PBEsol at r²SCAN's lattice predicts that B on Al's site next to Si on Al's site in wurtzite AlN (P63mc) (charge -1, C1 symmetry, local vibrational mode: the highest of 4, mainly a stretch of N-Si) has a harmonic wavenumber of 955 cm-1. GGA-PBEsol predicts that the band of the bend of OH bonded to three Al (the highest in wavenumber of 4 such; 3 modes per cell) at the reacting site after the step O-H* + HfCl4 → O-HfCl3* + HCl on hydroxylated α-Al₂O₃(1-102) slab bearing 4.1 terminal and 4.1 bridged OH per square nanometer of surface (cell area 1.2 nm²) (remark: such values missed their lab check in r2SCAN+rVV10; the product may have lower forms) has a harmonic wavenumber (intensity-weighted mean) of 1277 cm-1.